tetragonal TiNb5Fe4Pd2 in I4/mmm / GGA-PBEsol / longitudinal speed of sound in a polycrystal 5.989 km/s / transverse speed of sound in a polycrystal 3.011 km/s / elastic Debye temperature 415.1 K
monoclinic Nb4MoWC2N4 in Cm / TM / volume 11 Å³ per atom
trigonal ZnPb2Se3 in P-3m1 / vdW-DF-cx / density of states within about 0.2 eV of the Fermi level 0.020 states/eV per atom
tetragonal ordered Sc0.5In0.5N in I4_1/amd, (001) biaxial strain, ε = +0.75% / r²SCAN / volume 12 Å³ per atom
triclinic In4AlGaP4Sb2 in P1, in the In4AlGaAs4Sb2 lattice / GGA-PBEsol / lowest optical phonon at the zone centre (negative if imaginary) 48.92 cm⁻¹
monoclinic AuGaSe2O8 in C2/m / r²SCAN (remark: without LO-TO splitting) / highest zone-center phonon 932 cm⁻¹
orthorhombic W2IrRh in Cmmm / PET-MAD-S 1.6 (machine-learned potential) / lowest optical phonon at the zone centre (negative if imaginary) 62.72 cm⁻¹
TaFe2Rh in I4/mmm / r²SCAN / formation energy -0.2 eV per atom
cubic ScZrRuPt in F-43m, under biaxial strain of +2% in the (001) plane, other dimensions fixed / GGA-PBEsol / lowest optical phonon at the zone centre (negative if imaginary) 98.20 cm⁻¹
tetragonal Ti2Mo2C3 in I4/mmm / vdW-DF-cx / volume 11 Å³ per atom
monoclinic BiSbSTe2 in C2/m / r2SCAN+D3(BJ) / mean distance from Te to its 3 nearest neighbours 3.104 Å
monoclinic Sr2SnO2Se2 in C2/m / mTASK / theoretical band gap 3.1 eV